crystal  case  theory  result
Ir(CH2CHCHCH2)Cp adsorbed on Ir(211)  -  rev-vdW-DF2  zero-point energy change on adsorption (ΔZPE) -0.09 eV; q_ads (Bader) -0.16 e; ΔΦ upon adsorption (1 adsorbate per 1.82 nm²) -0.87 eV; upper end of the adsorbate's harmonic vibrational spectrum 3120 cm^-1
second intermediate in the aqueous cleavage of the Si-Si bond of SiH(OSiH3)2-SiH3 (a cluster model of silicon's native oxide) by HF2⁻  3 further explicit waters, etchant at 1 mol/L, associative path; at this point: with the bond broken and a new group on the center  B3LYP-D4/C-PCM  Si–Si distance to the leaving group 3.990 Å; silicon–fluorine distance in the new bond 1.619 Å; angle between the newly bound group and the leaving group at the reaction center 89 degrees